Calculated properties

Q: What does ωB97M-V/C-PCM//B3LYP-D4 give for the formation of SiH3(OH) and SiF2Cl(OH) from HCl and SiF2(OH)(OSiH3) in aqueous solution (pure water as a continuum only, non-dissociated solutes at 1 mol/L) (remark: checked against only a few measurements)?
A: The Gibbs free energy of reaction at 25 °C is 32.4 kJ/mol.

Q: What does ωB97M-V/SMD//B3LYP-D4 give for the formation of SiH(OH)(GeH3)(SiH3) and GeH4 from H2O and SiH(GeH3)2(SiH3) in aqueous solution (pure water as a continuum only, non-dissociated solutes at 1 mol/L) (remark: checked against only a few measurements)?
A: The Gibbs free energy of reaction at 25 °C is -47.2 kJ/mol and the Eel(products) − Eel(reactants) is -28.7 kJ/mol.